When the Sc_Ga-N_i complex in hexagonal GaN (Cs-symmetric defect, net charge +2) is calculated with RPBE at r²SCAN's lattice, the bond length r(N–N) in the defect center is 1.194 Å.
We ran HSE06 at r²SCAN's lattice on interstitial N in wurtzite AlN (P63mc) (charge +3, Cs symmetry) and found that its bond length r(N–N) in the defect center is 1.110 Å.
We ran PBEsol at r²SCAN's lattice on N on O's site next to N on O's site in hexagonal La2O3 (P-3m1) (charge +3, at a 4-fold site of O, C2h symmetry) and found that its bond length r(N–N) in the defect center is 1.183 Å.